DFT results

formula, symmetry, case, theory, electronic DOS in a window of about ±0.4 eV centered on the Fermi energy [states/eV per atom]
LiPdAu, Imma, 1/1 superlattice, BLYP, 0.347